Simulation summary

Hf₀.₅₄Si₀.₂₄Ti₀.₁₁Zr₀.₁₁O₂ glass by r2SCAN+rVV10 (remark: a learned potential made the glass; this method failed its lab check; its conductivities tend to be low) => Allen-Feldman thermal conductivity at 300 K 0.757 W/mK, thermal diffusivity (300 K) 0.316 mm²/s
amorphous Zr39La22Si20Y19 oxide by r2SCAN+rVV10 (remark: a learned potential made the glass; this method failed its lab check; its conductivities tend to be low) => Allen-Feldman thermal conductivity at 300 K 0.806 W/mK, thermal diffusivity (300 K) 0.353 mm²/s
Si₀.₂₆Te₀.₇₄ glass by r2SCAN+rVV10 (remark: a learned potential made the glass; this method failed its lab check; its conductivities tend to be low) => Allen-Feldman thermal conductivity at 300 K 0.118 W/mK, thermal diffusivity (300 K) 0.109 mm²/s
amorphous Si76N24 at 2.463 g/cm³ by r2SCAN+rVV10 (remark: a learned potential made the glass; this method failed its lab check; its conductivities tend to be low) => Allen-Feldman thermal conductivity at 300 K 0.814 W/mK, thermal diffusivity (300 K) 0.460 mm²/s